{"formula": "monoclinic GdK3I6", "sg": "C2", "xc": "r2SCAN+rVV10", "crystal density [g/cm^3]": 3.69, "formation energy with respect to competing phases [meV atom⁻¹]": 38, "atomisation energy per atom [eV/atom]": 3.20}
{"formula": "cubic ZnNa2F4", "sg": "Fd-3m", "xc": "DFT (r2SCAN)", "crystal density [g/cm^3]": 3.43, "formation energy with respect to competing phases [meV atom⁻¹]": 43, "atomisation energy per atom [eV/atom]": 3.80}
{"formula": "orthorhombic Cu24Ge7Se", "sg": "Imm2", "xc": "DFT-PBEsol", "crystal density [g/cm^3]": 8.89, "formation energy with respect to competing phases [meV atom⁻¹]": 29, "D(EF) [per eV per atom]": 0.25}
{"formula": "cubic Ga2NiCo", "sg": "Fm-3m", "case": "spin polarization neglected", "xc": "DFT (r2SCAN)", "crystal density [g/cm^3]": 9.09, "atomisation energy per atom [eV/atom]": 3.99, "D(EF) [per eV per atom]": 0.881}
{"formula": "monoclinic Sn6Hf17BiO48", "sg": "P2", "xc": "DFT (r2SCAN)", "crystal density [g/cm^3]": 8.88, "formation energy with respect to competing phases [meV atom⁻¹]": 43, "atomisation energy per atom [eV/atom]": 6.86}
{"formula": "Sc2MgZrAs4", "sg": "I4/mmm", "xc": "DFT (r2SCAN)", "crystal density [g/cm^3]": 5.07, "formation energy with respect to competing phases [meV atom⁻¹]": 33, "atomisation energy per atom [eV/atom]": 4.64, "D(EF) [per eV per atom]": 0.12}
{"formula": "scheelite-type SrMoO4", "sg": "I41/a", "xc": "DFT (r2SCAN)", "crystal density [g/cm^3]": 4.69, "formation energy with respect to competing phases [meV atom⁻¹]": -256, "atomisation energy per atom [eV/atom]": 5.90, "experimental value": "density 4.662 g/cm³ (scheelite)"}
{"formula": "orthorhombic Sc3O4F", "sg": "Pnma", "xc": "DFT (r2SCAN)", "crystal density [g/cm^3]": 3.39, "formation energy with respect to competing phases [meV atom⁻¹]": 35, "atomisation energy per atom [eV/atom]": 6.94}
{"formula": "ThCo2Si2", "sg": "I4/mmm", "xc": "DFT (r2SCAN)", "crystal density [g/cm^3]": 8.62, "formation energy with respect to competing phases [meV atom⁻¹]": -103, "atomisation energy per atom [eV/atom]": 5.69, "D(EF) [per eV per atom]": 0.52}
{"formula": "monoclinic Ta2Al2FeMn3N8", "sg": "Pc", "xc": "DFT (r2SCAN)", "crystal density [g/cm^3]": 6.34, "formation energy with respect to competing phases [meV atom⁻¹]": 68, "atomisation energy per atom [eV/atom]": 5.71}
{"formula": "monoclinic TlSbO4", "sg": "P2/c", "xc": "DFT (r2SCAN)", "crystal density [g/cm^3]": 8.33, "formation energy with respect to competing phases [meV atom⁻¹]": 8, "atomisation energy per atom [eV/atom]": 3.90}
{"formula": "hexagonal Hf2S", "sg": "P6_3/mmc", "xc": "r2SCAN+rVV10", "crystal density [g/cm^3]": 11.22, "formation energy with respect to competing phases [meV atom⁻¹]": -39, "atomisation energy per atom [eV/atom]": 6.68, "D(EF) [per eV per atom]": 0.37, "experimental value": "density 11 g/cm³ (x-ray)"}
{"formula": "monoclinic Ca3Li4Ge2N6", "sg": "C2/m", "xc": "DFT (r2SCAN)", "crystal density [g/cm^3]": 3.56, "formation energy with respect to competing phases [meV atom⁻¹]": -35, "atomisation energy per atom [eV/atom]": 4.09}
{"formula": "orthorhombic ZrInCuS3", "sg": "Cmcm", "xc": "r2SCAN+rVV10", "crystal density [g/cm^3]": 4.92, "formation energy with respect to competing phases [meV atom⁻¹]": 24, "atomisation energy per atom [eV/atom]": 4.78}
{"formula": "NiAs-type NiTe", "sg": "P63/mmc", "xc": "DFT (r2SCAN)", "crystal density [g/cm^3]": 8.47, "formation energy with respect to competing phases [meV atom⁻¹]": 47, "atomisation energy per atom [eV/atom]": 3.61, "D(EF) [per eV per atom]": 0.66, "experimental value": "density 8.47 g/cm³ (imgreite, calculated from X-ray cell), cohesive energy 660 kJ/mol, or 3.42 eV per atom (heats of formation)"}
{"formula": "orthorhombic Zn2CuCa2SrSi3", "sg": "Cmcm", "xc": "DFT (LDA)", "crystal density [g/cm^3]": 4.04, "formation energy with respect to competing phases [meV atom⁻¹]": 20, "D(EF) [per eV per atom]": 0.20}
{"formula": "rhombohedral HfScN", "sg": "R3m", "xc": "DFT (LDA)", "crystal density [g/cm^3]": 9.12, "formation energy with respect to competing phases [meV atom⁻¹]": 37, "D(EF) [per eV per atom]": 0.49}
{"formula": "hexagonal Ni2Lu2Br", "sg": "P6_3/mmc", "xc": "DFT (r2SCAN)", "crystal density [g/cm^3]": 8.70, "atomisation energy per atom [eV/atom]": 4.65, "D(EF) [per eV per atom]": 0.706}
{"formula": "cubic In3ScO6", "sg": "Ia-3", "xc": "DFT (r2SCAN)", "crystal density [g/cm^3]": 6.27, "formation energy with respect to competing phases [meV atom⁻¹]": 29, "atomisation energy per atom [eV/atom]": 5.15}
{"formula": "monoclinic Ca9O18H16", "sg": "C2/m", "xc": "DFT (r2SCAN)", "crystal density [g/cm^3]": 2.25, "atomisation energy per atom [eV/atom]": 4.49}
{"formula": "fluorite-type CuAl2", "sg": "Fm-3m", "xc": "DFT (r2SCAN)", "crystal density [g/cm^3]": 4.14, "formation energy with respect to competing phases [meV atom⁻¹]": -51, "atomisation energy per atom [eV/atom]": 3.90, "D(EF) [per eV per atom]": 0.27, "experimental value": "CuAl2 (θ, I4/mcm): density 4.36 g/cm³"}
{"formula": "monoclinic TiMgCu2O4", "sg": "C2/c", "xc": "DFT (r2SCAN)", "crystal density [g/cm^3]": 4.84, "formation energy with respect to competing phases [meV atom⁻¹]": 16, "atomisation energy per atom [eV/atom]": 5.40}
{"formula": "tetragonal MgLi2SiTe4", "sg": "I-4", "xc": "r2SCAN+rVV10", "crystal density [g/cm^3]": 3.95, "formation energy with respect to competing phases [meV atom⁻¹]": 17, "atomisation energy per atom [eV/atom]": 3.21}
{"formula": "orthorhombic K2GeAs2", "sg": "Ibam", "xc": "DFT (r2SCAN)", "crystal density [g/cm^3]": 3.23, "formation energy with respect to competing phases [meV atom⁻¹]": -30, "atomisation energy per atom [eV/atom]": 2.78}
{"formula": "hexagonal Sn4Ce5", "sg": "P6_3/mcm", "xc": "DFT (r2SCAN)", "crystal density [g/cm^3]": 7.23, "formation energy with respect to competing phases [meV atom⁻¹]": 55, "atomisation energy per atom [eV/atom]": 4.41, "D(EF) [per eV per atom]": 1.40}
{"formula": "Bi3Cu4O4S4", "sg": "I4/mmm", "xc": "r2SCAN+rVV10", "crystal density [g/cm^3]": 7.19, "formation energy with respect to competing phases [meV atom⁻¹]": 103, "atomisation energy per atom [eV/atom]": 3.91, "D(EF) [per eV per atom]": 0.63}
{"formula": "hexagonal Re3HfN6", "sg": "P6_3/mcm", "xc": "DFT-PBEsol", "crystal density [g/cm^3]": 12.13, "formation energy with respect to competing phases [meV atom⁻¹]": -72, "D(EF) [per eV per atom]": 0.41}
{"formula": "tetragonal PtSr4BO3N", "sg": "P4/nmm", "xc": "DFT (LDA)", "crystal density [g/cm^3]": 6.58, "formation energy with respect to competing phases [meV atom⁻¹]": 52, "D(EF) [per eV per atom]": 0.05}
{"formula": "monoclinic Nb22Se5S6", "sg": "C2/m", "xc": "r2SCAN+rVV10", "crystal density [g/cm^3]": 7.44, "formation energy with respect to competing phases [meV atom⁻¹]": 51, "atomisation energy per atom [eV/atom]": 6.18, "D(EF) [per eV per atom]": 0.48}
{"formula": "monoclinic Sn4NiLiNa3O12", "sg": "P2/m", "xc": "DFT (r2SCAN)", "crystal density [g/cm^3]": 4.90, "formation energy with respect to competing phases [meV atom⁻¹]": 124, "atomisation energy per atom [eV/atom]": 4.37}
{"formula": "orthorhombic Al4CrMo", "sg": "F222", "case": "spin polarization neglected", "xc": "DFT (r2SCAN)", "crystal density [g/cm^3]": 4.88, "atomisation energy per atom [eV/atom]": 3.97, "D(EF) [per eV per atom]": 0.53}
{"formula": "rhombohedral InSc15Fe7SrS32", "sg": "R3m", "xc": "DFT (r2SCAN)", "crystal density [g/cm^3]": 3.20, "formation energy with respect to competing phases [meV atom⁻¹]": 48, "atomisation energy per atom [eV/atom]": 5.11}